{"formula": "PbTl15Au31NiSb2As2P28", "sg": "#6", "xc": "LDA", "E_f [eV per atom]": -0.12}
{"formula": "Ni2Cu14Te15", "sg": "#6", "xc": "r²SCAN", "E_f [eV per atom]": -0.02}
{"formula": "K2NaRuO5", "sg": "P31", "xc": "r²SCAN", "E_f [eV per atom]": -1.43}
{"formula": "Na2Sb2HTe2O12F", "sg": "#44", "xc": "HSEsol", "E_f [eV per atom]": -1.44}
{"formula": "Sc2NH2F5", "sg": "#5", "xc": "r²SCAN", "E_f [eV per atom]": -3.08}
{"formula": "Bi4Ag3CaBa8O24", "sg": "#221", "xc": "r²SCAN+rVV10", "E_f [eV per atom]": -1.88}
{"formula": "CaNaHO", "sg": "#8", "xc": "r²SCAN+rVV10", "E_f [eV per atom]": -1.76}
{"formula": "Re3GeAs6", "sg": "#139", "xc": "r²SCAN+rVV10", "E_f [eV per atom]": -0.14}
{"formula": "WBiCsO6", "sg": "#74", "xc": "r²SCAN+U", "E_f [eV per atom]": -1.80}
{"formula": "Ir15La16TlO48", "sg": "#2", "xc": "r²SCANh", "E_f [eV per atom]": -2.27}
{"formula": "Cs6TaO4", "sg": "C2221", "xc": "r²SCAN+rVV10", "E_f [eV per atom]": -1.72}
{"formula": "CoW4Si", "sg": "#124", "xc": "r²SCAN", "E_f [eV per atom]": -0.07}